- aqueous conversion of [CuI(H2O)3] (tetrahedral, singlet) to [CuI(H2O)2] (trigonal planar, singlet), balanced with H2O(l): ωB97M-V/SMD//B3LYP-D4 with 12 explicit outer waters and a learned potential's vibrations (remark: not checked against measurements; unsure by about 10 kJ/mol) standard Gibbs energy change at 25 °C 7.0 kJ/mol
- AlMe3 adsorbed on bare α-quartz SiO2(0001), closed by siloxane bridges, coverage 0.70 per nm², intact: r²SCAN+rVV10 net Bader charge on the adsorbate 0.03 e, vacuum level shift on adsorption 0.36 eV
- polar o-HfO2 with 6.25% of the cations replaced by Al and 1.56% of the O sites left vacant as compensation, biaxially strained (-2%) (001) film, single Hf30Al2O63 SQS, coherent polarization reversal, O-crossing path through Pbcm (cation planes traversed): LDA (remark: not checked against measurements) switching barrier 130.6 meV per formula unit, energy of the reversed state relative to the start, with the dopants left in place 14.5 meV per formula unit, spontaneous polarization (half the charge switched along c) 70.8 μC/cm²
- amorphous InGaZnO4 (cooled at 3 K/ps), In atom (bonded to 6 O; 3.70 Å from the defect) at an O vacancy (charge +2; the missing O was bonded to 2 Ga and 1 Zn; nearest metals Ga at 1.9 Å, Ga at 2.0 Å, Zn at 2.7 Å, Zn at 2.8 Å and Zn at 3.2 Å): r2SCAN (remark: not checked against measurements; a learned potential made the glass; without the cell's charged background, about 0.2 eV higher per unit of positive charge; with the core hole its sign may differ) initial-state In 1s binding-energy shift (relative to its element's mean in the defect-free film) 0.16 eV, initial-state In 1s binding-energy shift (relative to the same atom without the defect) 0.18 eV
- Cu [Fm-3m], Os_Cu at the (111) intrinsic stacking fault: PBEsol on r²SCAN geometries (remark: not checked against measurements) segregation energy (on the site nearest the fault plane, negative if bound) 0.043 eV, segregation energy (on the lowest site near the fault, negative if bound) -0.017 eV
- polar orthorhombic (Pca21) HfO2 with Ca on 6.25% of the cation sites and compensating vacancies on 3.12% of the O sites, (111) film at +2% biaxial strain, one quasi-random Hf30Ca2O62 cell: r²SCAN+rVV10 mean Born effective charge of Ca 2.53 e, mean Born effective charge of Hf 5.14 e, mean Born effective charge of O -2.57 e
- one H atom captured in an O vacancy in a-InGaZnO_x (In:Ga:Zn = 5:1:6), averaged over 5 sites with neighbourhood 2 In + 2 Zn: HSE06 (remark: a learned potential made the glass; not checked against measurements; the RPA puts such levels lower in energy; leaves out sites that trap nothing; some of its traps are shallow in r2SCAN, and may ionise in a larger cell) transition level below conduction band (+1/-1) -0.86 eV, transition level below conduction band (+1/-1, after any downhill hop at each charge) -1.07 eV
- amorphous In-Zn oxide (In:Zn = 1:2), O atom (bonded to 2 In and 2 Zn at 1.99 to 2.23 Å) (the higher in coupling of 2 such), defect-free, quenched sample 1: HSE06 on r²SCAN geometries (remark: such values missed their lab check; a learned potential made the glass) quadrupole coupling C_Q of ¹⁷O 2.70 MHz
- Sc2Rh5GaB2 [P4/mbm], cell and coordinates from the r²SCAN meta-GGA: LAK + Boltzmann transport with a constant relaxation time (remark: the same calculation in r2SCAN missed its lab check on Hall coefficients for a constant mean free path; so anisotropic that a polycrystal's value can lie far from the mean) ordinary weak-field Hall coefficient at 295 K (negative if electron-like) (field along a) 6.14 ×10⁻¹⁰ m³/C, ordinary weak-field Hall coefficient at 295 K (negative if electron-like) (field along c) 15.6 ×10⁻¹⁰ m³/C, ordinary weak-field Hall coefficient at 295 K (negative if electron-like) (averaged over directions) 9.30 ×10⁻¹⁰ m³/C
- a-TiO2 with a surface OH coverage of 4.1 per nm², MoCl5 adsorbed on a full inhibitor layer of bis(dimethylamino)dimethylsilane (bound by SiMe2(NMe2)2 + H* → SiC4H12N* + C2H7N; 2.0 per nm²), less one molecule per cell,, 1.46 nm² supercell: r²SCAN+rVV10 (remark: not checked against measurements; one patch of a glass that a learned potential made) molecular adsorption energy (negative if bound) -1.54 eV
- Pca2₁ HfO2 with 6.25% Te on the cation sites, no applied stress, one SQS realization with cell contents Hf30Te2O64: HSE06 (remark: not checked against measurements) mean optical permittivity 4.53
- interstitial O atom in a stack of amorphous HfO2 between two W(110) electrodes, with 6.2 excess O atoms per nm², d = 1.3 Å from the electrode's outermost plane, interface 1, 8.8×10¹³ cm^-2: PBEsol (remark: one site in one model) number of Bader electrons that the electrode gains from the defect -0.94, Bader charge of the O atom -1.09 e